First-principles data

(150) TaNbB surface (Cmcm) by r2SCAN+rVV10 => work function 4.72 eV